α-quartz GeO₂, V_O, total magnetization (μB): 1 for q = +1, 0 for q = 0, metastable minimum for q = 0 by HISS (remark: one charge is never the lowest (negative U)) -> configuration coordinate displacement ΔQ for the +1/0 transition 4.18 amu^½ Å, largest atomic displacement between the +1 and 0 charge states 0.40 Å
CH₂ on Ru(0001) with 3.1 Me-amd nm⁻² preadsorbed, 1.59 nm² cell, Me-amd: N,N'-dimethylacetamidinate by rev-vdW-DF2 -> d_min(C–Ru), adsorbate C to surface Ru 2.07 Å, d_min(H–Ru), adsorbate H to surface Ru 1.87 Å, maximum C–H bond distance in the adsorbate 1.19 Å
bilayer of BiTeBr (Br-Bi-Te from the bottom) on BiTeBr (Te-Bi-Br from the bottom) in AbC AcB stacking, stacking notation starts at the bottom, capitals mark anions by optB86b-vdW (remark: not checked against measurements; sensitive to the choice of valence shells) -> vertical separation between the closest atomic planes of neighboring layers 2.951 Å
hydroxylated HfO₂(1̄11) (monoclinic) with 2.3 terminal OH, 2.3 bridging OH and 2.3 H₂O per square nanometre, reaction O-H* + Zr(NMe2)4 → O-Zr(NMe2)3* + HNMe2 (first ligand exchange), cell cross-section 1.31 nm² parallel to the surface by RPBE//r2SCAN+rVV10 (remark: r2SCAN+rVV10 missed its lab check on barriers; a barrierless path may exist; other bonds change too) -> ΔE‡ (from the adsorbed state) 0.04 eV, apparent activation energy (TS relative to the separated reactants) 1.41 eV, reverse activation energy from the adsorbed products 0.05 eV
the reaction SiH3CH3* → SiH2CH3* + H* on Si-terminated CoSi2(111) precovered with 3.4 acac per nm², 1.49 nm² cell, acac: acetylacetonate by harmonic transition-state theory on r2SCAN+rVV10//rev-vdW-DF2 (remark: the same calculation in rev-vdW-DF2 missed its lab check on clean surfaces' barriers; the surface itself rearranges; the layer has a lower arrangement that the search missed) -> log₁₀ of the forward rate constant k_f (s⁻¹) at 200 °C -3.4, log₁₀ of the forward rate constant k_f (s⁻¹) at 300 °C -1.0, log₁₀ of the forward rate constant k_f (s⁻¹) at 400 °C 0.8
amorphous phase of In-Ga-Zn-O with 10:1:1 cation stoichiometry, O atom (bonded to 2 In and 1 Ga; 3.57 Å from the defect) at interstitial H (charge +1; as a hydroxyl; nearest metals In at 2.8 Å, Zn at 2.8 Å, In at 2.9 Å, Ga at 3.4 Å and In at 3.7 Å) by HSE06 on r2SCAN geometries (remark: such values missed their lab check; a learned potential made the glass; includes a lasting rearrangement of the glass) -> ¹⁷O QCC (C_Q) 5.92 MHz
P-4m2 phase of InAlP₂ with zinc substituted for 6.25% of its aluminum atoms (6.8×10²⁰ dopants per cm³), ordered alloy, periodically repeated neutral dopants, lattice constants fixed at the undoped r2SCAN values, no SOC by LAK on r2SCAN geometries (remark: not checked against measurements) -> folding-corrected band slope dE/dk at the Fermi surface relative to the undoped band's 0.96, band-unfolding weight on the Fermi surface 86 %, Zn character of the band at the Fermi surface 3.1 %, fraction of the band on the replaced host atom prior to doping, at the Fermi surface 0.3 %
RhAl (Pm-3m), Y on Al's site, rich limits set by the pure elements or spontaneous vacancies, ignoring other compounds by optB86b-vdW on r2SCAN geometries (remark: not checked against measurements) -> Y impurity formation energy in the Rh-rich limit, referenced to bulk Y -0.67 eV, Y impurity formation energy in the Al-rich limit, referenced to bulk Y 1.06 eV